{"compound": "C14H13N3O8", "space_group": "P-1", "method": "r²SCAN+rVV10", "electron DOS mass mde [mₑ]": 9.2, "effective density of states at the conduction band edge at 300 K [per cm³]": 7e+20, "energy difference between the first and second conduction bands [eV]": 0.00, "hole effective mass mh* [mₑ]": 5.0, "mh* (DOS) [mₑ]": 4.7, "valence-band effective DOS at 300 K [per cm³]": 2.5e+20}
{"compound": "Na4RuN3", "space_group": "Cc", "method": "DFT-r2SCAN", "electron DOS mass mde [mₑ]": 11, "effective density of states at the conduction band edge at 300 K [per cm³]": 9.3e+20, "gap to the next-higher conduction band in the same spin channel [eV]": 0.20, "hole effective mass mh* [mₑ]": 17, "mh* (DOS) [mₑ]": 13, "valence-band effective DOS at 300 K [per cm³]": 1.2e+21}